BiSb$_{3}$S$_{2}$Se$_{2}$Te$_{2}$ (space group #6) by r2SCAN-L (remark: doubtful: it includes the strain energy of another functional's geometry) → excess enthalpy over a mechanical mixture of P21/m Sb$_{2}$SSeTe and P21/m Bi$_{2}$SSeTe 15.07 meV atom⁻¹